DFT results

When an O atom (bonded to 2 Ga and 1 Zn; 3.56 Å from the defect) at interstitial H (charge -1; as H on metal; nearest metals Ga at 1.6 Å, Zn at 1.9 Å, Zn at 2.6 Å, Ga at 2.7 Å and Ga at 3.1 Å) in amorphous oxide with a metal composition of In:Ga:Zn = 1:3:6 is calculated with HSE06 on r²SCAN geometries (remark: such values missed their lab check; a learned potential made the glass; usually not the lowest form at this charge), the quadrupole coupling C_Q of ¹⁷O is 5.62 MHz.

We ran HSE06 on r²SCAN geometries on an O atom (bonded to 3 Ga; 3.00 Å from the defect) at interstitial H (charge +1; as a hydroxyl; nearest metals Ga at 2.3 Å, Ga at 2.4 Å, Ga at 2.4 Å, Ga at 2.8 Å and Ga at 3.0 Å) in amorphous Ga2O3 (remark: such values missed their lab check; a learned potential made the glass) and found that its quadrupole coupling C_Q of ¹⁷O is 5.53 MHz.

When an O atom (bonded to 2 In and 1 Ga; to 1 In and 2 Ga without the defect; 3.39 Å from the defect) at interstitial H (charge -1; as a hydroxyl; nearest metals Ga at 2.4 Å, Ga at 2.4 Å, Ga at 2.6 Å, In at 2.9 Å and In at 3.1 Å) in a-InGaO (In:Ga = 1:1) is calculated with r2SCAN (remark: such values missed their lab check; a learned potential made the glass; it may ionize in a larger cell; metals trap two of the electrons, and in HSE06 such forms are almost never as stable as charge +1; includes a lasting rearrangement of the glass), the quadrupole coupling C_Q of ¹⁷O is 4.36 MHz and the field-gradient asymmetry η is 0.31.

When an O atom (bonded to 1 In, 1 Ga and 1 Zn; to 1 Ga and 2 Zn without the defect; 3.98 Å from the defect) at interstitial H (charge +1; as a hydroxyl; nearest metals In at 2.6 Å, In at 2.6 Å, In at 2.7 Å, Ga at 2.8 Å and Ga at 2.8 Å) in amorphous InGaZnO4 with a low mass density of 5.53 g cm⁻³ is calculated with LAK on r²SCAN geometries (remark: such values missed their lab check; a learned potential made the glass; includes a lasting rearrangement of the glass), the quadrupole coupling C_Q of ¹⁷O is 4.97 MHz.

When an O atom (bonded to 3 In; 3.49 Å from the defect) at an O vacancy (charge 0; the missing O was bonded to 2 In and 2 Zn; nearest metals Zn at 1.6 Å, In at 1.9 Å, In at 2.2 Å, Zn at 2.4 Å and In at 3.5 Å) in amorphous oxide with a metal composition of In:Ga:Zn = 2:1:1 is calculated with HSE06 on r²SCAN geometries (remark: such values missed their lab check; a learned potential made the glass), the quadrupole coupling C_Q of ¹⁷O is 4.44 MHz.

When an O atom (bonded to 1 In, 1 Ga and 2 Zn at 1.85 to 2.39 Å) in amorphous In-Ga-Zn oxide (In:Ga:Zn = 3:2:1) (defect-free, quenched sample 1) is calculated with LAK on r²SCAN geometries (remark: such values missed their lab check; a learned potential made the glass), the quadrupole coupling C_Q of ¹⁷O is -2.41 MHz.

We ran r2SCAN on an O atom (bonded to 4 In at 2.14 to 2.32 Å) in am-In2O3 (pristine, quenched model 2) (remark: such values missed their lab check; a learned potential made the glass; the sign means little, as η is near 1) and found that its quadrupole coupling C_Q of ¹⁷O is -1.55 MHz and its field-gradient asymmetry η is 0.99.

When an O atom (bonded to 2 Ga and 2 Zn; 2.87 Å from the defect) at interstitial H (charge -1; as H on metal; nearest metals Ga at 1.6 Å, Ga at 2.9 Å, Ga at 3.1 Å, In at 3.2 Å and In at 3.2 Å) in amorphous oxide with a metal composition of In:Ga:Zn = 1:4:1 is calculated with HSE06 on r²SCAN geometries (remark: such values missed their lab check; a learned potential made the glass; usually not the lowest form at this charge; includes a lasting rearrangement of the glass), the quadrupole coupling C_Q of ¹⁷O is 2.77 MHz.

When an O atom (bonded to 2 In and 1 Ga at 1.86 to 2.19 Å) in amorphous In-Ga-Zn oxide (In:Ga:Zn = 2:2:1) (defect-free, quenched sample 8) is calculated with r²SCAN with semicore states (remark: such values missed their lab check; a learned potential made the glass; the sign means little, as η is near 1), the quadrupole coupling C_Q of ¹⁷O is -4.12 MHz.

When an O atom (neighbours Zn at 1.88 Å (which has 3 O), In at 2.16 Å (5 O), In at 2.23 Å (6 O), In at 2.51 Å (6 O); 2.62 Å from the defect) at an O vacancy (charge +2; the missing O was bonded to 2 In and 2 Zn; nearest metals In at 2.2 Å, Zn at 2.3 Å, Zn at 2.4 Å, In at 2.6 Å and Zn at 3.4 Å) in amorphous In-Zn oxide (In:Zn = 1:2) is calculated with r2SCAN (remark: such values missed their lab check; a learned potential made the glass; includes a lasting rearrangement of the glass; the sign means little, as η is near 1), the quadrupole coupling C_Q of ¹⁷O is 1.49 MHz and the field-gradient asymmetry η is 0.96.

We ran LAK on r²SCAN geometries on an O atom (bonded to 1 Ga and 3 Zn; 2.96 Å from the defect) at an O vacancy holding two H (charge +2; as one H on metal and a hydroxyl; the missing O was bonded to 2 In and 1 Ga; nearest metals Ga at 1.8 Å, In at 2.2 Å, In at 2.4 Å, Ga at 3.4 Å and Zn at 3.5 Å) in amorphous oxide with a metal composition of In:Ga:Zn = 3:1:2 (remark: such values missed their lab check; a learned potential made the glass) and found that its quadrupole coupling C_Q of ¹⁷O is 0.60 MHz.

When an O atom (bonded to 3 In and 1 Zn at 2.00 to 2.61 Å) in amorphous oxide with a metal composition of In:Ga:Zn = 2:1:2 (pristine, quenched model 3) is calculated with r²SCAN with semicore states (remark: such values missed their lab check; a learned potential made the glass), the quadrupole coupling C_Q of ¹⁷O is 3.24 MHz.

When an O atom (bonded to 1 In and 3 Zn; 2.64 Å from the defect) at an O vacancy holding one H (charge -1; as H on metal; the missing O was bonded to 1 In and 3 Zn; nearest metals Zn at 2.0 Å, Zn at 2.1 Å, Zn at 2.4 Å, In at 2.5 Å and Zn at 3.1 Å) in amorphous In-Zn oxide (In:Zn = 1:3) is calculated with LAK on r²SCAN geometries (remark: such values missed their lab check; a learned potential made the glass; it may ionize in a larger cell; metals trap two of the electrons, and in HSE06 such forms are almost never as stable as charge +1; includes a lasting rearrangement of the glass), the quadrupole coupling C_Q of ¹⁷O is 4.63 MHz.

We ran r²SCAN with semicore states on an O atom (bonded to 2 Ga and 1 Zn at 1.84 to 1.94 Å) in a-GaZnO (Ga:Zn = 2:1) (pristine, quenched model 1) (remark: such values missed their lab check; a learned potential made the glass) and found that its quadrupole coupling C_Q of ¹⁷O is 5.38 MHz.

We ran r2SCAN on an O atom (bonded to 2 In and 2 Zn; 3.40 Å from the defect) at interstitial H (charge -1; as a hydroxyl; nearest metals Zn at 2.4 Å, Zn at 2.6 Å, Zn at 2.7 Å, Zn at 2.7 Å and Zn at 2.9 Å) in a-InZnO (In:Zn = 1:1) (remark: such values missed their lab check; a learned potential made the glass; it may ionize in a larger cell; metals trap two of the electrons, and in HSE06 such forms are almost never as stable as charge +1; includes a lasting rearrangement of the glass; the sign means little, as η is near 1) and found that its quadrupole coupling C_Q of ¹⁷O is 2.55 MHz and its field-gradient asymmetry η is 0.93.

When an O atom (bonded to 1 In and 3 Zn; 3.20 Å from the defect) at an O vacancy holding one H (charge +1; as H on metal; the missing O was bonded to 1 Ga and 2 Zn; nearest metals Ga at 1.8 Å, Zn at 2.0 Å, Zn at 2.5 Å, Zn at 3.5 Å and Zn at 3.7 Å) in amorphous oxide with a metal composition of In:Ga:Zn = 1:1:2 is calculated with LAK on r²SCAN geometries (remark: such values missed their lab check; a learned potential made the glass), the quadrupole coupling C_Q of ¹⁷O is 1.52 MHz.

We ran LAK on r²SCAN geometries on an O atom (bonded to 3 Ga; 2.71 Å from the defect) at an O vacancy holding one H (charge -1; as H on metal; the missing O was bonded to 3 Ga; nearest metals Ga at 1.8 Å, Ga at 1.9 Å, Ga at 2.2 Å, Ga at 3.3 Å and Ga at 3.9 Å) in a-InGaO (In:Ga = 1:5) (remark: such values missed their lab check; a learned potential made the glass; metals trap two of the electrons, and in HSE06 such forms are almost never as stable as charge +1) and found that its quadrupole coupling C_Q of ¹⁷O is 4.91 MHz.

When an O atom (bonded to 1 In, 1 Ga and 1 Zn; 3.38 Å from the defect) at an O vacancy (charge +2; the missing O was bonded to 2 In, 1 Ga and 1 Zn; nearest metals Ga at 2.1 Å, In at 2.3 Å, Zn at 2.5 Å, In at 2.7 Å and Ga at 3.6 Å) in amorphous In-Ga-Zn oxide (In:Ga:Zn = 1:3:2) is calculated with r2SCAN (remark: such values missed their lab check; a learned potential made the glass; includes a lasting rearrangement of the glass), the quadrupole coupling C_Q of ¹⁷O is 5.50 MHz and the field-gradient asymmetry η is 0.34.

When an O atom (bonded to 2 In and 2 Zn; 2.42 Å from the defect) at an O vacancy (charge +2; the missing O was bonded to 4 In; nearest metals In at 1.7 Å, In at 2.1 Å, In at 2.3 Å, In at 2.5 Å and Zn at 3.2 Å) in amorphous oxide with a metal composition of In:Ga:Zn = 5:1:6 is calculated with HSE06 on r²SCAN geometries (remark: such values missed their lab check; a learned potential made the glass; includes a lasting rearrangement of the glass), the quadrupole coupling C_Q of ¹⁷O is 2.02 MHz.

We ran LAK on r²SCAN geometries on an O atom (bonded to 3 In; 3.84 Å from the defect) at an O vacancy (charge 0; the missing O was bonded to 4 In; nearest metals In at 1.9 Å, In at 2.0 Å, In at 2.6 Å, In at 2.6 Å and In at 3.6 Å) in amorphous oxide with a metal composition of In:Ga:Zn = 3:1:1 (remark: such values missed their lab check; a learned potential made the glass) and found that its quadrupole coupling C_Q of ¹⁷O is -3.93 MHz.

When an O atom (bonded to 2 In and 1 Zn; 2.59 Å from the defect) at interstitial H (charge +1; as a hydroxyl; nearest metals Zn at 2.3 Å, Zn at 2.6 Å, In at 2.6 Å, In at 2.6 Å and Ga at 2.8 Å) in amorphous oxide with a metal composition of In:Ga:Zn = 5:1:3 is calculated with HSE06 on r²SCAN geometries (remark: such values missed their lab check; a learned potential made the glass), the quadrupole coupling C_Q of ¹⁷O is 4.29 MHz.

We ran LAK on r²SCAN geometries on an O atom (neighbours Ga at 1.87 Å (which has 4 O), Zn at 2.04 Å (4 O), In at 2.19 Å (6 O), In at 2.23 Å (6 O); 2.38 Å from the defect) at interstitial H (charge -1; as H on metal; nearest metals In at 1.8 Å, Zn at 1.8 Å, Ga at 2.8 Å, In at 2.9 Å and Zn at 3.0 Å) in amorphous oxide with a metal composition of In:Ga:Zn = 4:2:3 (remark: such values missed their lab check; a learned potential made the glass; usually not the lowest form at this charge) and found that its quadrupole coupling C_Q of ¹⁷O is -1.70 MHz and its field-gradient asymmetry η is 0.45.

When an O atom (bonded to 4 In at 2.05 to 2.44 Å) in a-InZnO (In:Zn = 2:1) (pristine, quenched model 2) is calculated with LAK on r²SCAN geometries (remark: such values missed their lab check; a learned potential made the glass), the quadrupole coupling C_Q of ¹⁷O is 1.19 MHz.

When an O atom (bonded to 1 In, 2 Ga and 1 Zn; 3.17 Å from the defect) at an O vacancy (charge 0; the missing O was bonded to 1 Ga and 3 Zn; nearest metals Zn at 1.5 Å, Zn at 1.6 Å, Zn at 1.6 Å, Ga at 2.7 Å and In at 3.5 Å) in amorphous oxide with a metal composition of In:Ga:Zn = 1:2:1 is calculated with r2SCAN (remark: such values missed their lab check; a learned potential made the glass), the quadrupole coupling C_Q of ¹⁷O is -1.52 MHz and the field-gradient asymmetry η is 0.43.

When an O atom (bonded to 3 In and 1 Zn; 3.02 Å from the defect) at interstitial H (charge -1; as a hydroxyl; nearest metals In at 2.6 Å, In at 2.7 Å, In at 2.7 Å, In at 2.8 Å and In at 2.9 Å) in amorphous In-Ga-Zn oxide (In:Ga:Zn = 10:1:1) is calculated with HSE06 on r²SCAN geometries (remark: such values missed their lab check; a learned potential made the glass; it may ionize in a larger cell; metals trap two of the electrons, and in HSE06 such forms are almost never as stable as charge +1), the quadrupole coupling C_Q of ¹⁷O is -3.02 MHz.

We ran r2SCAN on an O atom (bonded to 1 In and 3 Zn; 3.35 Å from the defect) at an O vacancy holding one H (charge -1; as H on metal; the missing O was bonded to 1 Ga and 3 Zn; nearest metals Ga at 1.7 Å, Zn at 2.0 Å, Zn at 2.5 Å, Zn at 2.6 Å and Zn at 3.3 Å) in amorphous oxide with a metal composition of In:Ga:Zn = 1:1:4 (remark: such values missed their lab check; a learned potential made the glass; it may ionize in a larger cell; metals trap two of the electrons, and in HSE06 such forms are almost never as stable as charge +1; includes a lasting rearrangement of the glass) and found that its quadrupole coupling C_Q of ¹⁷O is 4.33 MHz and its field-gradient asymmetry η is 0.69.